{"compound": "amorphous SiO₂/amorphous InGaZnO₄ heterostructure", "system": "In atom (bonded to 3 O at 2.03 to 2.18 Å and 1 In at 2.75 Å; 2.9 Å from the defect's centre; 1.1 Å into the amorphous InGaZnO4 from the interface) at an O vacancy with added H (charge +1; 1.3 Å into the amorphous SiO2 from the interface) in a stack", "method": "r2SCAN ΔSCF on HSE06 geometries", "remark": "atoms' shifts narrowly missed their lab check; one small model of the interface; includes a wider rearrangement of the stack; atoms move off their sites; the passivant doesn't stay bonded at the defect; a lower structure may be missing", "indium 3d binding energy minus its average over the interior of the amorphous InGaZnO₄ lacking the defect [eV]": 0.69}
{"compound": "hydroxylated α-Al₂O₃(0001) surface bearing 15.3 bridging OH per nm²", "system": "reaction O-H* + SiHMe(OEt)2 → O-SiHMe(OEt)* + EtOH (first ligand exchange), 1.37 nm² cell", "method": "RPBE//r2SCAN+rVV10", "remark": "not checked against measurements", "reactant adsorption energy (negative if bound) [eV]": 0.39, "energy of reaction ΔEr (reactants and products both separated) [eV]": 0.62, "reaction energy at the best site found, after byproduct desorption and relative to the separated reactants [eV]": 0.45, "reaction energy from isolated reactants to adsorbed products (before desorption) [eV]": 0.51, "desorption energy of the gaseous byproduct [eV]": 0.12}